First-principles data

Compound & System & Theory & Remark & Result \\
\hline
pristine TiN (100) facet & surface Ti atom (bonded to 5 N, and to N of the adsorbate; 0.1 Å below the adsorbate-free surface's top heavy atom; one of 2 alike) beside the adsorbed product of the step Hf(NEtMe)4 → Hf(NEtMe)3* + NEtMe*, coverage 0.86 per nm² & RPBE ΔSCF on r²SCAN+rVV10 geometries & its lab check passed, but had no case like this; the product may have lower forms & Ti 2p3/2 relative binding energy (substrate line set to zero) -0.11 eV \\
pristine C54 TiSi2(001) & surface Ti atom (bonded to 8 Si, and to N of the adsorbate; level with the adsorbate-free surface's top heavy atom) beside intact adsorbed pyridine, coverage 0.64 per nm² & r²SCAN ΔSCF on r²SCAN+rVV10 geometries & its lab check passed, but had no case like this; the thin slab distorts; the surface is metastable, as it has a lower form & Ti 2p3/2 relative binding energy (substrate line set to zero) 0.59 eV; Ti 2p3/2 initial-state shift vs. the substrate line 0.92 eV; screening component of the substrate-referenced titanium 2p3/2 binding-energy shift -0.33 eV \\